DFT results

Within HSE06@PBE, NbBiLi2O6 [R3] (+1.5% uniaxial strain along [0001]) is found to have a calculated band-gap energy of 3.01 eV. Al2InN3 [Cm] (+0.8% biaxial strain in the (100) plane) was studied in GGA-PBE, where its unit-cell parameter a equals 12.00 Å, its lattice parameter b equals 3.280 Å, its unit-cell parameter c equals 7.807 Å, its theoretical density equals 4.712 g/cm^3, its mean NN distance equals 1.949 Å and its shortest Al–neighbor distance in the first coordination shell equals 1.862 Å. Within r2SCAN+D3(BJ), GeSi4C5 [I-4m2] (+2.4% uniaxial strain along [110], other dimensions held) (remark: doubtful) is found to have an average electron effective mass of 0.30 m_0. Within PET-OMat-S (machine-learned potential), In3GaAlSb5 [P1] (P1 order with 40% unlike pairs) is found to have a formation energy from the elements of -0.12 eV atom⁻¹. AlInCu2O4 [P2/m] was studied in HSE06, where its calculated band-gap energy equals 2.53 eV. As measured, FeF3 (R-3c) has an ordered moment of 4.45 μB (rhombohedral, for Fe, neutron diffraction). Within PBE+U, α-ferric fluoride is found to have a maximum atom-resolved spin moment of 4.468 Bohr magnetons. Within PBE+U, Ni3Li3TeO8 [R-3m] is found to have a maximum atom-resolved spin moment of 1.680 Bohr magnetons. Within GGA-PBE, Na2VOsO6 [R-3] is found to have an electronic DOS in a window of about ±0.2 eV centered on the Fermi energy of 0.337 states/eV per atom. Within GLLB-SC, MgO [Fm-3m] is found to have an average electron effective mass of 0.41 m_0. Within GGA-PBEsol, TiZrSr2O6 [Pmm2] (at 6 GPa) is found to have a V/N of 12.7 A^3/atom. Within PBE+D3(BJ), aluminium thiophosphate [P-42c] is found to have a lowest Γ-point phonon frequency excluding acoustic modes (imaginary reported as negative) of 69.14 cm-1. In2SiF6 [Fm-3m] was studied in LDA, where its average electron effective mass equals 0.46 m_0. Within GGA-PBE, HgPbSeTe [P3m1] is found to have a formation energy from the elements of -0.25 eV atom⁻¹. LaCl [R-3m] was studied in rev-vdW-DF2, where its electronic DOS in a window of about ±0.2 eV centered on the Fermi energy equals 1.710 states/eV per atom and its Fermi-surface average of vF equals 1.098 10⁵ m/s. PdNi3Ge2Si2 [Pm] (at 10 GPa) was studied in GGA-PBE, where its electronic DOS in a window of about ±0.2 eV centered on the Fermi energy equals 0.267 states/eV per atom. NbTaAsP [Pmm2] (-1.5% biaxial strain in the (001) plane) was studied in MACE-MPA-0 (machine-learned potential), where its V/N equals 16.3 A^3/atom.